Computed values

crystal; space group; system; theory; remark; result
iodine monochloride (ICl); Cm; -; HSE06+D3; -; "lattice parameter along the a axis 8.974 angstrom; lattice parameter b 7.557 angstrom; cell parameter along the c axis 6.135 angstrom"
Cd4FeOSe4; I-4; (100) surface, 4.5 Å film; HSE06; doubtful: it includes the strain energy of another functional's geometry; surface energy per unit area 0.61 J/m^2
CrMnV4; P4/mmm; (110) surface, 8.1 Å film; MACE-MPA-0 (machine-learned potential); -; surface energy per unit area 2.70 J/m^2
PdCuZnAl; F-43m; (110) surface, 6.3 Å film; r²SCAN; -; "mean nearest-neighbour (NN) spacing 2.554 angstrom; distance between the top and bottom atomic planes of the slab 4.441 angstrom; shortest interatomic distance 2.516 angstrom"
LaNi3Cu; Imma; neutral Ni vacancy (8-fold site), 30-atom cell, from the pure elements; HSE06; doubtful: it includes the strain energy of another functional's geometry; defect formation enthalpy ΔHf 0.54 eV
AlNi2Pt6; C2/m; (001) surface, 7.7 Å film; r²SCAN; -; "mean nearest-neighbour (NN) spacing 2.547 angstrom; distance between the top and bottom atomic planes of the slab 6.462 angstrom; shortest interatomic distance 2.538 angstrom"
PdV; P4/nmm; (100) surface, 4.6 Å film; PBEsol; -; workfunction 4.36 eV
double perovskite CoO6OsSr2; I4/m; (100) surface, 5.5 Å film; PBEsol; doubtful; "density of electronic states g(E) within roughly 0.2 eV on either side of the Fermi level 0.399 states/eV per atom; spin polarization near EF -74.23 %; largest local magnetic moment (spin contribution) 2.212 μ_B"